Calculated properties

Task: estimate the DD-r2SCAN result for a complex of a substitutional magnesium atom and a substitutional germanium atom (Mg_C–Ge_C) in cubic diamond (C) (minimum-energy configuration at every charge state).
Answer: ΔV_rel (q = +1, EF = EV) 17.7 Å^3, ΔV_rel (q = +1, EF = EC) 18.5 Å^3, biaxial strain coefficient of the defect formation energy ((001) plane, tensile positive), lowest value over all orientations, charge state +1, Fermi energy at the valence-band edge -988 meV/%, maximum dE_f/dε over defect orientations for biaxial tensile strain in the (001) plane, q = +1, EF at the VBM -891 meV/%, dE_f/dε for uniaxial stress ∥ [110] (ε > 0 in tension, q = +1, EF = E_VBM, min. over orientations) -645 meV/% and strain coefficient of the formation energy (tension positive) for uniaxial loading along [110] with free lateral relaxation, most positive over orientations, charge +1, Fermi level at EV -274 meV/%

Q: What does r²SCAN give for Ti on Cd's site in zinc-blende CdTe in F-43m (in its lowest form at each charge) (remark: not checked against measurements)?
A: The ΔV_rel (q = +1, EF = EV) is -0.8 Å^3, the ΔV_rel (q = +1, EF = EC) is 12.0 Å^3, the biaxial strain coefficient of the defect formation energy ((001) plane, tensile positive), lowest value over all orientations, charge state +1, Fermi energy at the valence-band edge is -3 meV/%, the maximum dE_f/dε over defect orientations for biaxial tensile strain in the (001) plane, q = +1, EF at the VBM is 9 meV/%, the dE_f/dε for uniaxial stress ∥ [110] (ε > 0 in tension, q = +1, EF = E_VBM, min. over orientations) is -1 meV/% and the strain coefficient of the formation energy (tension positive) for uniaxial loading along [110] with free lateral relaxation, most positive over orientations, charge +1, Fermi level at EV is 4 meV/%.

Q: What does DD-r2SCAN give for a complex of phosphorus incorporated on the silicon sublattice and beryllium incorporated on the silicon sublattice (P_Si–Be_Si) in 4H-SiC (minimum-energy configuration at every charge state) (remark: not checked against measurements)?
A: The ΔV_rel (q = -1, EF = EV) is -3.4 Å^3, the ΔV_rel (q = -1, EF = EC) is -3.9 Å^3, the strain derivative of the defect formation energy, dE_f/dε, for biaxial tension in the (001) plane, q = -1, EF at the VBM is 129 meV/%, the dE_f/dε for uniaxial stress ∥ [100] (ε > 0 in tension, q = -1, EF = E_VBM, min. over orientations) is 48 meV/% and the strain coefficient of the formation energy (tension positive) for uniaxial loading along [100] with free lateral relaxation, most positive over orientations, charge -1, Fermi level at EV is 53 meV/%.

Task: estimate the HSE result for P on Si's site next to a vacancy of Si in alpha-quartz SiO2 in P3221 (in its lowest form at each charge) (remark: depends on the cell's size; not checked against measurements).
Answer: V_rel (q = 0) -20.3 Å^3

Task: estimate the HSE result for a complex of molybdenum incorporated on the indium sublattice and gallium incorporated on the indium sublattice (Mo_In–Ga_In) in c-In2O3 (minimum-energy configuration at every charge state) (remark: not checked against measurements).
Answer: ΔV_rel (q = +2, EF = EV) -10.4 Å^3 and ΔV_rel (q = +2, EF = EC) 1.5 Å^3

Q: What does HSE give for a complex of hafnium incorporated on the aluminum sublattice and carbon incorporated on the oxygen sublattice (Hf_Al–C_O) in sapphire (Al2O3) (minimum-energy configuration at every charge state) (remark: not checked against measurements)?
A: The V_rel (q = 0) is 15.4 Å^3.

Task: estimate the HSE result for a complex of sulfur incorporated on the nitrogen sublattice and lithium incorporated on the gallium sublattice (S_N–Li_Ga) in GaN (minimum-energy configuration at every charge state) (remark: not checked against measurements).
Answer: ΔV_rel (q = +1, EF = EV) 12.7 Å^3, ΔV_rel (q = +1, EF = EC) 18.8 Å^3, strain derivative of the defect formation energy, dE_f/dε, for biaxial tension in the (001) plane, q = +1, EF at the VBM -320 meV/%, dE_f/dε for uniaxial stress ∥ [100] (ε > 0 in tension, q = +1, EF = E_VBM, min. over orientations) -113 meV/% and strain coefficient of the formation energy (tension positive) for uniaxial loading along [100] with free lateral relaxation, most positive over orientations, charge +1, Fermi level at EV -101 meV/%

Task: estimate the HSE result for a complex of interstitial oxygen and zirconium incorporated on the gallium sublattice (O_i–Zr_Ga) in beta-Ga2O3 in C2/m (minimum-energy configuration at every charge state) (remark: not checked against measurements).
Answer: ΔV_rel (q = +1, EF = EV) 15.2 Å^3, ΔV_rel (q = +1, EF = EC) 22.6 Å^3, strain derivative of the defect formation energy, dE_f/dε, for biaxial tension in the (001) plane, q = +1, EF at the VBM -219 meV/% and strain coefficient of the formation energy for uniaxial stress along [100], tension positive, charge state q = +1, EF = VBM -27 meV/%